Calculated properties

[DFT (PBEsol)] Sb4In2Se3S5Cl2 [P1]: excess enthalpy over a mechanical mixture of C2/m Sb2InSe4Cl and C2/m Sb2InS4Cl = 8.070 meV/atom
[HSE06 hybrid DFT] Cl2In2S7Sb4Se [P1] (remark: doubtful: it includes the strain energy of another functional's geometry): excess enthalpy over a mechanical mixture of C2/m Sb2InSe4Cl and C2/m Sb2InS4Cl = 6.641 meV/atom